{"formula": "ScGa₂AlN₄", "sg": "P3m1, no. 156", "case": "-1.5% biaxial strain in the (0001) plane", "xc": "r2SCAN", "lattice constant a [Å]": 3.193, "lattice constant c [Å]": 10.58, "density [g/cm³]": 4.753, "mean distance to the nearest neighbour [Å]": 1.936, "shortest distance from N to its first shell of neighbours [Å]": 1.874, "longest distance from N to its first shell of neighbours [Å]": 2.140}
{"formula": "MgLaMn2Al", "sg": "F222", "xc": "HSE12s", "remark": "doubtful: this method may have relaxed the cell to another structure than the given one", "largest spin moment on one atom [μB]": 4.705}
{"formula": "Cs₂GaScO₄", "sg": "P2/m, no. 10", "xc": "r2SCAN", "remark": "without LO-TO splitting", "highest zone-center phonon [cm-1]": 522}
{"formula": "Al₃GaSiO₈", "sg": "Cm, no. 8", "xc": "r2SCAN", "volume [Å³/atom]": 9.8}